Calculated properties

Compound; Space group; System; Functional; Remark; Cleaving energy [J m-2]
Mo2SeTe3; P2/m; ultrathin sheet, 4 layers; r2SCAN+rVV10; -; 0.4
As2Se3; P-3m1; sheet, 1 layer; r2SCAN+D3(BJ); -; 0.3
TaMo2Se6; Cm; sheet, 2 layers; rVV10; -; 0.5
YHBrI; P63mc; ultrathin sheet, 3 layers; HSE06+D3; -; 0.2
Ni2SnTe2; P63/mmc; ultrathin sheet, 3 layers; LDA; -; 0.6
Ge4SSe3; P21/m; ultrathin sheet, 3 layers; r2SCAN+rVV10; -; 0.5
YGaI; P-3m1; ultrathin sheet, 1 layer; r2SCAN+D3(BJ); -; 0.2
NbSnS4; C2/m; ultrathin sheet, 2 layers; rev-vdW-DF2; -; 0.4
PtNb2S4Se2; C2/m; ultrathin sheet, 1 layer; r2SCAN+D3(BJ); -; 0.4
WTe2; Pmn21; sheet, 2 layers; rVV10; -; 0.4
BiSb3Se4Te2; Cm; ultrathin sheet, 2 layers; r2SCAN+D3(BJ); -; 0.3
VSe2; R3m; ultrathin sheet, 1 layer; HSE06+D3; -; 0.3
UO2F2; R-3m; sheet, 4 layers; rVV10; -; 0.3
Y2CI2; R-3m; ultrathin sheet, 1 layer; HSE06+D3; -; 0.2
GeSSe; Pmm2; ultrathin sheet, 1 layer; r2SCAN+D3(BJ); -; 0.3
Cu2MoSe4; P-42m; ultrathin sheet, 2 layers; rev-vdW-DF2; -; 0.3
TiSn2S6; R-3; ultrathin sheet, 1 layer; r2SCAN+D3(BJ); -; 0.3
TaSn3S8; C2/m; sheet, 2 layers; r2SCAN+D3(BJ); -; 0.3
Hf3Te2; I4/mmm; ultrathin sheet, 3 layers; rVV10; -; 0.6
Hf2Sn3S9Se; Cm; sheet, 1 layer; PET-MAD-S 1.6+D3(BJ) (machine-learned potential); -; 0.3
GaAl3N3Sb; P3m1; ultrathin sheet, 2 layers; rVV10; doubtful; 0.6
WSeTe; C2/m; ultrathin sheet, 4 layers; rVV10; -; 0.4
Sn2SSe3; Pmn21; ultrathin sheet, 1 layer; HSE06+D3; -; 0.2
Sb2CrS6; C2/m; ultrathin sheet, 2 layers; rVV10; -; 0.4